{"compound": "TaNi4Al5", "space_group": "P4/mmm", "method": "r²SCAN-L", "electronic density of states near the Fermi level (within about 0.2 eV) [states/eV per atom]": 0.399}
{"compound": "molybdenum monoboride", "space_group": "I41/amd", "system": "at 4 gigapascals", "method": "SCAN+rVV10", "electronic density of states near the Fermi level (within about 0.2 eV) [states/eV per atom]": 0.300}
{"compound": "L12 Ru3Nb", "space_group": "Pm-3m", "method": "LDA", "electronic density of states near the Fermi level (within about 0.2 eV) [states/eV per atom]": 1.110, "average band velocity magnitude at EF [10⁵ m/s]": 4.837}
{"compound": "Sn2Ni3Pd4", "space_group": "C2/m", "method": "r²SCAN", "electronic density of states near the Fermi level (within about 0.2 eV) [states/eV per atom]": 0.733}
{"compound": "MnYGe2", "space_group": "Cmcm", "method": "GGA-PBEsol", "remark": "not the ground state", "electronic density of states near the Fermi level (within about 0.2 eV) [states/eV per atom]": 0.623, "spin polarization near the Fermi level [%]": -28.07, "GH [GPa]": 27.87, "Young's modulus E in the Hill approximation [GPa]": 76.39, "largest single-site spin moment (m_max) [μB]": 2.033, "νH": 0.370}
{"compound": "SnInSb", "space_group": "F-43m", "method": "HSE", "electronic density of states near the Fermi level (within about 0.2 eV) [states/eV per atom]": 0.598, "average band velocity magnitude at EF [10⁵ m/s]": 10.53}
{"compound": "HgSnSe", "space_group": "P21/m", "system": "on the lattice of HgGeSe", "method": "MGGAC", "electronic density of states near the Fermi level (within about 0.2 eV) [states/eV per atom]": 0.199}
{"compound": "Pt2TiSe3Te3", "space_group": "P3m1", "method": "rVV10", "electronic density of states near the Fermi level (within about 0.2 eV) [states/eV per atom]": 0.355, "GH [GPa]": 26.27, "Young's modulus E in the Hill approximation [GPa]": 66.46, "elastic tensor component C11 [GPa]": 121.9, "elastic tensor component C12 [GPa]": 38.65, "elastic tensor component C13 [GPa]": 28.48}